According to r2SCAN meta-GGA, H at the Σ11 (113)[1-10] symmetric tilt grain boundary of fcc Ag (interstitial site of lowest energy, 1 impurity atom per 0.70 nm²) (remark: this method missed its lab check) has a segregation energy with respect to the interstitial solute in bulk Ag (negative if bound) of -0.08 eV.